{"formula": "ZrGa", "sg": "I41/amd", "xc": "r²SCAN", "compression modulus [GPa]": 123}
{"formula": "orthorhombic perovskite lutetium cobaltite", "xc": "r²SCAN", "compression modulus [GPa]": 231}
{"formula": "Zr4TiN5", "sg": "No. 87", "xc": "r²SCAN", "compression modulus [GPa]": 263}
{"formula": "Hf6ON", "sg": "No. 148", "xc": "r²SCAN", "compression modulus [GPa]": 159}